DFT results

Within rev-vdW-DF2, the band of the antisymmetric Hf-Cl stretch of Cl bonded to Hf (one mode per cell) at the reacting site before the step O-HfCl3* + NH3 → O-HfCl2(NH2)* + HCl (earlier: HfCl4 binds at O-H and loses Cl as HCl) on hydroxylated (101) face of α-cristobalite SiO2 with 4.9 OH nm⁻² present as single silanols (1.6 nm² surface cell) (remark: such values missed their lab check in r2SCAN+rVV10; less sure, as it couples to atoms that were held) is found to have a harmonic vibrational frequency of 348 cm⁻¹. Within r2SCAN+rVV10, the band of the Si-H stretch of SiH bonded to B and two Si (one mode per cell) at the reacting site after the step BH3(g) + H* → BH2* + H2(g) (at a surface Si atom) on H-covered Si(001)-2×1 (2.4 nm² cell) (remark: the product may have lower forms) is found to have a harmonic vibrational frequency of 2113 cm⁻¹, an anharmonic frequency (Morse estimate) of 2031 cm⁻¹ and a harmonic vibrational frequency upon H-to-D isotopic substitution of 1519 cm⁻¹. The band of the bend of OH bonded to two Hf (the lower in wavenumber of 2 such; 2 modes per cell) at the reacting site before the step O-H* + MoO2Cl2 → O-MoO2Cl* + HCl on hydroxylated m-HfO2(-111) (2.3 terminal OH and 2.3 μ-OH per nm²) (1.3 nm² surface cell) was studied in rev-vdW-DF2 (remark: such values missed their lab check in r2SCAN+rVV10), where its intensity-weighted band center in the harmonic approximation equals 939 cm⁻¹. The band of the O-H stretch of OH bonded to Zr (3 modes per cell) on hydroxyl-terminated monoclinic ZrO2(-111) with 2.3 terminal and 2.3 bridged OH per nm² plus 2.3 coadsorbed H2O per nm² (1.3 nm² surface cell) was studied in PBEsol (remark: such values missed their lab check in r2SCAN+rVV10), where its intensity-weighted band center in the harmonic approximation equals 3687 cm⁻¹. The band of the bend of NH bonded to two Si (the 3rd highest in wavenumber of 3 such; one mode per cell) at the reacting site after the step N-H* + SiMe3Cl → N-SiMe2Cl* + CH4 on β-Si3N4(0001) with 6.0 NH2 and 6.0 NH per nm² (1.5 nm² cell) was studied in HSE06-D3(BJ) (remark: such values missed their lab check in r2SCAN+rVV10; the product may have lower forms), where its harmonic vibrational frequency equals 919 cm⁻¹. A complex of the H interstitial and Si substituting for Al in α-Al2O3 (R-3c) (charge -1, C3 symmetry, local vibrational mode: the 2nd highest of 2, a bend or wag of H across its bonds to Si and Al, 2-fold degenerate) was studied in HSE06 at r2SCAN's lattice, where its harmonic frequency equals 1299 cm⁻¹. Al on Zn's site in InGaZnO4 (P2/m) (Ga and Zn ordered in rows, charge +1, Cs symmetry, local vibrational mode: the 2nd highest of 2) was studied in PBEsol at r2SCAN's lattice (remark: its lab check passed, but had no case like this; may lie within the host's longitudinal optical band), where its harmonic frequency equals 693 cm⁻¹. Within RPBE at r2SCAN's lattice, a complex of the H interstitial and Cl substituting for C in 4H-SiC (4H polytype, charge -1, C1 but nearly Cs symmetry, local vibrational mode: the 3rd highest of 3) is found to have a harmonic frequency of 1393 cm⁻¹. The band of the umbrella of CH3 bonded to Si (3 modes per cell) at the reacting site after the step O-H* + SiMe3(NMe2) → O-SiMe3* + HNMe2 on (2×1)-reconstructed Ge(100) surface with each dimer capped by one OH and one H and all OH on the same side of the row (1.3 nm² surface cell) was studied in r2SCAN+rVV10 (remark: the product may have lower forms), where its intensity-weighted band center in the harmonic approximation equals 1264 cm⁻¹ and its harmonic vibrational frequency upon H-to-D isotopic substitution equals 1007 cm⁻¹. Within PBEsol at r2SCAN's lattice, a complex of the H interstitial and Cd substituting for Ga in alpha-GaN (charge 0, Cs symmetry, local vibrational mode: the highest of 4, mainly a stretch of N-H) is found to have a harmonic frequency of 3133 cm⁻¹. Within ωB97X-D3(BJ), gaseous SeCl(SH)⁺ (doublet, cation of: chloro(sulfanyl)selenium) is found to have a harm. freq. (mode 1/6, ascending) of 170 cm⁻¹, a harm. freq. (mode 2/6, ascending) of 275 cm⁻¹, a harm. freq. (mode 3/6, ascending) of 486 cm⁻¹, a harm. freq. (mode 4/6, ascending) of 491 cm⁻¹, a harm. freq. (mode 5/6, ascending) of 878 cm⁻¹ and a harm. freq. (mode 6/6, ascending) of 2685 cm⁻¹. The band of the O-H stretch of weakly hydrogen-bonded OH bonded to three Mg (one mode per cell) at the reacting site after the step O-H* + MoO2Cl2 → O-MoO2Cl* + HCl on hydroxylated MgO(111), with 13.1 bridging OH per nm² (0.9 nm² surface cell) was studied in rev-vdW-DF2 (remark: such values missed their lab check in r2SCAN+rVV10; the product may have lower forms), where its harmonic vibrational frequency equals 3652 cm⁻¹.